Within rev-vdW-DF2//r2SCAN+rVV10, (diisopropylamino)silane adsorbed on a full inhibitor layer of aniline (bound by aniline → C6H6N* + ½ H2; 1.9 per nm²), less one molecule per cell, on pristine Ru(0001) (1.57 nm² cell) (remark: not checked against measurements) is found to have a molecular ΔE<sub>ads</sub> (negative for binding) of -3.27 eV.
the gas-phase insertion TS for TiI4 + SiF2 → Ti(SiF2I)I3 (singlet path) was studied in ωB97X-D3(BJ), where its interatomic distance R(Ti-I) of the cleaving bond equals 2.51 Å, its MBO(Ti–I) for the breaking bond equals 1.23, its length of the developing titanium–silicon bond equals 3.64 Å, its Mayer bond index for the forming Ti-Si bond equals 0.09, its length of the developing silicon–iodine bond equals 3.26 Å and its Mayer bond index for the forming Si-I bond equals 0.16.